With PBEsol+DMFT, we obtain for CdRhSr2N (P4/mmm) (-1% uniaxial strain along [001]) a largest long-lived d-shell local moment in the paramagnetic state of 0.052 μ_B, a largest instantaneous d-shell magnetic moment of 1.147 μ_B and a mass enhancement factor of 1.031.
Calculations on Ni2UGe2 (I4/mmm) (+2% biaxial strain in the (100) plane) with SCAN+rVV10 yield a density of electronic states g(E) within roughly 0.4 eV on either side of the Fermi level of 1.639 states/eV per atom and a largest local magnetic moment (spin contribution) of 2.236 μ_B.
With PBEsol, we obtain for Cu7Ti3 (C2/m) a volume per atom of 13 Å3/atom.
Calculations on Cu3Au-type Cu3Pd (-1% uniaxial strain along [111]) with HSE06 yield a density of electronic states g(E) within roughly 0.2 eV on either side of the Fermi level of 0.259 states/eV per atom, a ⟨v_F⟩ of 9.967 10⁵ m/s, a strain energy of 0.650 meV atom⁻¹ and a σ (uniaxial, tension positive) of -1.577 GPa.
Calculations on Co7Ge3Si (P-6m2) with SevenNet-l3i5 (machine-learned potential) yield an elastic stiffness coefficient c44 of 35.50 GPa, a Hill-averaged Poisson ratio of 0.381, a polycrystalline P-wave velocity of 5.238 km/s, a speed of sound (shear waves, polycrystal) of 2.300 km/s and a θ_D from the mean sound velocity of 337.2 K.
With PET-OMat-S (machine-learned potential), we obtain for orthorhombic bismuth nickelate (Pnma) a volume per atom of 12 Å3/atom.
With r2SCAN, we obtain for Cu2Rh6Ca3Ba (R3m) a density of electronic states g(E) within roughly 0.4 eV on either side of the Fermi level of 0.879 states/eV per atom.
Calculations on CsCl-type AlPd (+1.6% biaxial strain in the (001) plane) with MS-PBEl (remark: doubtful: the k-mesh, or the interpolation on it, may be too coarse) yield a volume per atom of 14 Å3/atom.
Calculations on β-plutonium sesquioxide (+1.2% uniaxial strain along [11-20]) with PBEsol (remark: doubtful) yield a calculated band-gap energy of 0.0 eV.
Calculations on Cu3Au-type Pt3V with LDA yield a K_0 of 293 GPa.
With r2SCAN, we obtain for La2MoO2 (I4/mmm) a calculated band-gap energy of 0.0 eV.
With HSE06, we obtain for HfYNO2 (I212121) (at 10 GPa) a conduction-band effective mass of 0.53 m_0.
Calculations on PdCr3 (Pm-3n) (on the lattice of V3Pd) with LDA (remark: doubtful) yield a density of electronic states g(E) within roughly 0.2 eV on either side of the Fermi level of 1.603 states/eV per atom.
With HSE06+D3(BJ), we obtain for C2H4N2S2 (P21/c) (at 1 GPa) (remark: without LO-TO splitting) a highest optical phonon frequency at Γ of 3264 cm^-1.
With r2SCAN+D3(BJ), we obtain for Zr4Mg5 (I4/mmm) a density of electronic states g(E) within roughly 0.2 eV on either side of the Fermi level of 0.602 states/eV per atom.
Calculations on iron(II) niobate (P42/mnm) with r2SCAN (remark: doubtful: the gap is so narrow that the bands may be inverted) yield a hole effective mass (harmonic mean over directions) of 2.510 m_0.
Calculations on Al2Mn2Ba (I4/mmm) (on the lattice of BaMn2Sn2) with PBEsol yield a magnetization M of 0.0 μ_B/atom.
Calculations on VZr2Si2 (P4/mbm) with LDA yield a density of electronic states g(E) within roughly 0.2 eV on either side of the Fermi level of 0.591 states/eV per atom.
With PBEsol, we obtain for Sr5Cu (P4/mmm) a formation enthalpy of 0.0 eV atom⁻¹.
Calculations on Ni2VSi (P21/m) with SevenNet-l3i5 (machine-learned potential) yield a formation enthalpy of -0.4 eV atom⁻¹.
With MS-PBEl, we obtain for BiCuAg (I4/mmm) a volume per atom of 20 Å3/atom.
With r2SCAN+D3(BJ), we obtain for C46H26Br6N8O12 (P-1) (at 3 GPa) (remark: doubtful: the cell isn't fully relaxed) a volume per atom of 10 Å3/atom.
With r2SCAN+rVV10, we obtain for Mo2W2Se3Te5 (Cm) (at 8 GPa) (remark: doubtful) a conduction-band effective mass of 0.41 m_0.
Calculations on Hf7TaN4 (P3m1) (+1.6% biaxial strain in the (0001) plane) with HSE06 yield a density of electronic states g(E) within roughly 0.4 eV on either side of the Fermi level of 0.416 states/eV per atom, a strain energy of 10.14 meV atom⁻¹ and a half-trace of the in-plane stress tensor (compression negative) of 6.614 GPa.